KRb2Ag3O6 in P2/m; r2SCAN meta-GGA; average distance between Rb and its 10 nearest neighbours: 2.946 Å; average distance between K and its 10 nearest neighbours: 2.921 Å